The (100) surface of CeFeSi [P4/nmm] (8.0 Å film) was studied in DFT-PBEsol, where its magnetic moment equals 0.00 μB/atom. Within DFT-PBE, cubic sodium tetraselenoantimonate [I-43m] is found to have a formation energy of -0.73 eV/atom.